compound, space group, case, method, ΔHf [eV/atom]
Rh2Pd3Bi4, #11, -, r²SCAN+rVV10, -0.19
HgCdGeSiP4, I-4, -, r²SCAN+rVV10, -0.14
Sr2ZrSe4, #14, -, r²SCAN+rVV10, -1.99
ScNbFe3Ge, #186, -, DFT (r2SCAN), -0.28
CuMgCdInSe4, #82, -, r²SCAN+rVV10, -0.80
Mg6SbAs3, #206, -, r²SCANh, -0.73
PrEuTiO4, #129, -, r²SCAN+U, -3.15
Be13C5N2, #164, -, DFT (r2SCAN), -0.47
CrMo2O6, #14, -, r²SCAN+U, -2.08
Cr2GeTe3, #162, -, r²SCAN+rVV10, -0.17
Mn3FeSi6, #27, spin polarization neglected, DFT (r2SCAN), -0.06
Mn4Si3, Cmcm, -, DFT (r2SCAN), -0.24
LiMnC, #129, -, DFT-PBEsol, -0.04
K3SrF5, #63, -, DFT (r2SCAN), -3.29
In2IrO6, #149, -, DFT (r2SCAN), -1.24
SrY2NiO5, C2/c, -, r²SCAN+U, -3.12